Computed values

Cs2KCeI6 (space group Fm-3m) was studied in PET-OMat, harmonic (on a structure that the potential relaxed and DFT didn't), where its lowest optical phonon at Γ (negative if imaginary) by a learned potential equals -25 cm⁻¹, its highest phonon at Γ without the LO shift by a learned potential equals 137 cm⁻¹, its lowest phonon among the waves that double the cell (negative if imaginary) by a learned potential equals -24 cm⁻¹, its most imaginary phonon (negative, or 0 if there is none) by a learned potential equals -25 cm⁻¹, its top of the phonon spectrum by a learned potential equals 151 cm⁻¹ and its frequency of the octahedra's tilt (negative if imaginary) by a learned potential equals -25 cm⁻¹.

rhombohedral V2Ni2Sr4O11 (space group R-3m) was studied in a learned potential, harmonic, on a structure that the potential relaxed and DFT didn't, where its lowest optical phonon at Γ (negative if imaginary) by a learned potential equals -151 cm⁻¹, its highest phonon at Γ without the LO shift by a learned potential equals 929 cm⁻¹, its lowest phonon among the waves that double the cell (negative if imaginary) by a learned potential equals -151 cm⁻¹, its most imaginary phonon (negative, or 0 if there is none) by a learned potential equals -151 cm⁻¹ and its top of the phonon spectrum by a learned potential equals 971 cm⁻¹.

tetragonal Ni4LuP2 (space group P42/mnm) was studied in PET-MAD, harmonic (on a structure that the potential relaxed and DFT didn't), where its lowest optical phonon at Γ (negative if imaginary) by a learned potential equals 88 cm⁻¹, its highest phonon at Γ without the LO shift by a learned potential equals 332 cm⁻¹, its lowest phonon among the waves that double the cell (negative if imaginary) by a learned potential equals 65 cm⁻¹, its most imaginary phonon (negative, or 0 if there is none) by a learned potential equals 0 cm⁻¹, its top of the phonon spectrum by a learned potential equals 357 cm⁻¹ and its mean phonon frequency by a learned potential equals 198 cm⁻¹.

triclinic SbCl5·H2O (space group P1) was studied in PET-MAD, harmonic (on a structure that the potential relaxed and DFT didn't), where its lowest optical phonon at Γ (negative if imaginary) by a learned potential equals 27 cm⁻¹, its highest phonon at Γ without the LO shift by a learned potential equals 3769 cm⁻¹, its lowest phonon among the waves that double the cell (negative if imaginary) by a learned potential equals -25 cm⁻¹, its most imaginary phonon (negative, or 0 if there is none) by a learned potential equals -25 cm⁻¹ and its top of the phonon spectrum by a learned potential equals 3773 cm⁻¹.

Within PET-MAD, harmonic (on a structure that the potential relaxed and DFT didn't), monoclinic ordered Rb0.2Li0.8Br (space group P21) is found to have a lowest optical phonon at Γ (negative if imaginary) by a learned potential of -17 cm⁻¹, a highest phonon at Γ without the LO shift by a learned potential of 354 cm⁻¹, a lowest phonon among the waves that double the cell (negative if imaginary) by a learned potential of -25 cm⁻¹, a most imaginary phonon (negative, or 0 if there is none) by a learned potential of -25 cm⁻¹ and a top of the phonon spectrum by a learned potential of 365 cm⁻¹.

monoclinic Sr(OH)2·H2O (space group Pm) was studied in a learned potential, harmonic, on a structure that the potential relaxed and DFT didn't, where its lowest optical phonon at Γ (negative if imaginary) by a learned potential equals 104 cm⁻¹, its highest phonon at Γ without the LO shift by a learned potential equals 3810 cm⁻¹, its lowest phonon among the waves that double the cell (negative if imaginary) by a learned potential equals -26 cm⁻¹ and its top of the phonon spectrum by a learned potential equals 3814 cm⁻¹.

Within PET-OMat, harmonic (on a structure that the potential relaxed and DFT didn't), Li5Cr2H13 (space group C2/m) is found to have a lowest optical phonon at Γ (negative if imaginary) by a learned potential of 108 cm⁻¹, a highest phonon at Γ without the LO shift by a learned potential of 1651 cm⁻¹, a lowest phonon among the waves that double the cell (negative if imaginary) by a learned potential of 63 cm⁻¹, a most imaginary phonon (negative, or 0 if there is none) by a learned potential of 0 cm⁻¹, a top of the phonon spectrum by a learned potential of 1651 cm⁻¹ and a mean phonon frequency by a learned potential of 755 cm⁻¹.

Within PET-MAD, harmonic (on a structure that the potential relaxed and DFT didn't), orthorhombic Ag3Sb (space group Cmcm) is found to have a lowest optical phonon at Γ (negative if imaginary) by a learned potential of 38 cm⁻¹, a highest phonon at Γ without the LO shift by a learned potential of 151 cm⁻¹, a lowest phonon among the waves that double the cell (negative if imaginary) by a learned potential of 14 cm⁻¹, a most imaginary phonon (negative, or 0 if there is none) by a learned potential of 0 cm⁻¹, a top of the phonon spectrum by a learned potential of 152 cm⁻¹ and a mean phonon frequency by a learned potential of 92 cm⁻¹.

monoclinic PtCu2Cl6 (space group C2/m) was studied in a learned potential, harmonic, on a structure that the potential relaxed and DFT didn't, where its lowest optical phonon at Γ (negative if imaginary) by a learned potential equals 77 cm⁻¹, its highest phonon at Γ without the LO shift by a learned potential equals 340 cm⁻¹, its lowest phonon among the waves that double the cell (negative if imaginary) by a learned potential equals 21 cm⁻¹, its most imaginary phonon (negative, or 0 if there is none) by a learned potential equals 0 cm⁻¹, its top of the phonon spectrum by a learned potential equals 350 cm⁻¹ and its mean phonon frequency by a learned potential equals 188 cm⁻¹.

perovskite CrYO3 (element: Cr) was studied in PET-OMat, harmonic (on a structure that the potential relaxed and DFT didn't), where its lowest optical phonon at Γ (negative if imaginary) by a learned potential equals 107 cm⁻¹, its highest phonon at Γ without the LO shift by a learned potential equals 645 cm⁻¹, its lowest phonon among the waves that double the cell (negative if imaginary) by a learned potential equals 81 cm⁻¹, its most imaginary phonon (negative, or 0 if there is none) by a learned potential equals 0 cm⁻¹, its top of the phonon spectrum by a learned potential equals 672 cm⁻¹ and its mean phonon frequency by a learned potential equals 353 cm⁻¹.

monoclinic InSiI5 (space group C2/c) was studied in PET-MAD, harmonic, on a structure that the potential relaxed and DFT didn't, where its lowest optical phonon at Γ (negative if imaginary) by a learned potential equals 11 cm⁻¹, its highest phonon at Γ without the LO shift by a learned potential equals 503 cm⁻¹, its lowest phonon among the waves that double the cell (negative if imaginary) by a learned potential equals 6 cm⁻¹, its most imaginary phonon (negative, or 0 if there is none) by a learned potential equals 0 cm⁻¹, its top of the phonon spectrum by a learned potential equals 503 cm⁻¹ and its mean phonon frequency by a learned potential equals 109 cm⁻¹.

monoclinic Fe3Br5F2 (space group C2/m) was studied in PET-OMat, harmonic, on a structure that the potential relaxed and DFT didn't, where its lowest optical phonon at Γ (negative if imaginary) by a learned potential equals -464 cm⁻¹ and its highest phonon at Γ without the LO shift by a learned potential equals 769 cm⁻¹.

Ca2Al2O5 (space group Pmc21) was studied in a learned potential, harmonic, on a structure that the potential relaxed and DFT didn't, where its lowest optical phonon at Γ (negative if imaginary) by a learned potential equals 131 cm⁻¹, its highest phonon at Γ without the LO shift by a learned potential equals 837 cm⁻¹, its lowest phonon among the waves that double the cell (negative if imaginary) by a learned potential equals -15 cm⁻¹, its most imaginary phonon (negative, or 0 if there is none) by a learned potential equals -15 cm⁻¹ and its top of the phonon spectrum by a learned potential equals 921 cm⁻¹.

orthorhombic Cd5Cu2Cs4Se8 (space group I222) (element: Cu) was studied in PET-MAD, harmonic, on a structure that the potential relaxed and DFT didn't, where its lowest optical phonon at Γ (negative if imaginary) by a learned potential equals -19 cm⁻¹, its highest phonon at Γ without the LO shift by a learned potential equals 198 cm⁻¹, its lowest phonon among the waves that double the cell (negative if imaginary) by a learned potential equals -19 cm⁻¹, its most imaginary phonon (negative, or 0 if there is none) by a learned potential equals -19 cm⁻¹ and its top of the phonon spectrum by a learned potential equals 199 cm⁻¹.

Within PET-MAD, harmonic, on a structure that the potential relaxed and DFT didn't, Na2AgI4 (space group Cm) is found to have a lowest optical phonon at Γ (negative if imaginary) by a learned potential of 12 cm⁻¹, a highest phonon at Γ without the LO shift by a learned potential of 185 cm⁻¹, a lowest phonon among the waves that double the cell (negative if imaginary) by a learned potential of 6 cm⁻¹, a most imaginary phonon (negative, or 0 if there is none) by a learned potential of 0 cm⁻¹, a top of the phonon spectrum by a learned potential of 186 cm⁻¹ and a mean phonon frequency by a learned potential of 82 cm⁻¹.

tetragonal AlSrLiAs2 (space group I-4m2) (element: Sr) was studied in a learned potential, harmonic, on a structure that the potential relaxed and DFT didn't, where its lowest optical phonon at Γ (negative if imaginary) by a learned potential equals 83 cm⁻¹, its highest phonon at Γ without the LO shift by a learned potential equals 435 cm⁻¹, its lowest phonon among the waves that double the cell (negative if imaginary) by a learned potential equals 37 cm⁻¹, its most imaginary phonon (negative, or 0 if there is none) by a learned potential equals 0 cm⁻¹, its top of the phonon spectrum by a learned potential equals 473 cm⁻¹ and its mean phonon frequency by a learned potential equals 212 cm⁻¹.